Ge3Si3N8 in R3, -1.2% biaxial strain in the (10-10) plane
functional: optB88-vdW
calculated E$_{g}$^dir: 3.096 eV

CrNbN$_{2}$ in P4/mmm
functional: PBEsol
a-axis lattice constant: 3.025 angstrom
unit-cell parameter c: 4.219 angstrom
mass per unit volume: 7.436 g cm⁻³
average nearest-neighbour interatomic distance: 2.110 angstrom